DFT results

According to PBEsol, 6H-carborundum (P6₃mc) (started as P63mc) has an energy relative to the P3m1 structure of -0.19 meV/atom.
According to PET-OMat-S (machine-learned potential), ordered Sn₀.₅Ge₀.₅ (F4̄3m) has an energy relative to the P3m1 structure of -46.05 meV/atom.
At the vdW-DF-cx level, TlAgSe₂ (I4₁/amd) (remark: doubtful: it includes the strain energy of another functional's geometry) shows an energy relative to the P3m1 structure of -89.68 meV/atom.
At the PBE+D3(BJ) level, ordered Hg₀.₅Mg₀.₅Se (R3m) (remark: doubtful: it includes the strain energy of another functional's geometry) shows an energy relative to the P3m1 structure of 3.22 meV/atom.
According to LDA, ordered ZnS₀.₅Se₀.₅ (P4̄m2) (remark: doubtful: it includes the strain energy of another functional's geometry) has an energy relative to the P3m1 structure of -4.16 meV/atom.
According to LDA, wurtzite SiGe (P63mc) (remark: doubtful: it includes the strain energy of another functional's geometry) has an energy relative to the P3m1 structure of 1.07 meV/atom.
According to r²SCAN, LiSbS2 (I41/amd) has an energy relative to the P3m1 structure of -93.53 meV/atom.
According to PBE+D3, ordered AlP₀.₅As₀.₅ (P4̄m2) (remark: doubtful: it includes the strain energy of another functional's geometry) has an energy relative to the P3m1 structure of -2.26 meV/atom.
According to GFN1-xTB (tight binding), SnSi₂ (P6/mmm) (remark: doubtful: it relaxed to a cell whose proportions differ from the given one's by over 8%) has an energy relative to the P3m1 structure of 57.33 meV/atom.
According to PBE, TaC (tantalum(IV) carbide) (P6₃mc) (started as P63mc (form 1)) (remark: doubtful: it includes the strain energy of another functional's geometry) has an energy relative to the P3m1 structure of -4.05 meV/atom.
At the PBEsol level, PdCo (R3̄m) (remark: doubtful: it includes the strain energy of another functional's geometry) shows an energy relative to the P3m1 structure of 37.67 meV/atom.
According to SCAN, TlSe-type In₀.₅Ga₀.₅Te (I4/mcm) (remark: doubtful: it includes the strain energy of another functional's geometry) has an energy relative to the P3m1 structure of 80.42 meV/atom.
At the PET-OMat-S (machine-learned potential) level, FePd (iron palladium) (Pm3̄m) (remark: not the ground state) shows an energy relative to the P3m1 structure of 50.81 meV/atom.
At the PBEsol level, zinc-blende ZnS (F-43m) shows an energy relative to the P3m1 structure of -0.93 meV/atom.
According to LDA (VWN), Cd2SeTe (P-4m2) (remark: doubtful: it includes the strain energy of another functional's geometry) has an energy relative to the P3m1 structure of -6.02 meV/atom.
According to LDA, InGaSe2 (P4/ncc) (remark: doubtful: it includes the strain energy of another functional's geometry) has an energy relative to the P3m1 structure of 4.21 meV/atom.
According to BLYP, CoRu (Pm3̄m) (remark: doubtful: it includes the strain energy of another functional's geometry) has an energy relative to the P3m1 structure of 205.4 meV/atom.
According to SCAN, ordered PbS₀.₅Te₀.₅ (R3̄m) has an energy relative to the P3m1 structure of -50.53 meV/atom.
According to PBEsol, wurtzite germanium carbide (started as wurtzite) has an energy relative to the P3m1 structure of 2.81 meV/atom.
At the PBE level, ordered In₀.₅Sc₀.₅N (I4̄2d) (remark: doubtful: it includes the strain energy of another functional's geometry) shows an energy relative to the P3m1 structure of 23.71 meV/atom.
According to MACE-MPA-0 (machine-learned potential), B2 TiCu (Pm-3m) (started as CsCl type) has an energy relative to the P3m1 structure of -134.9 meV/atom.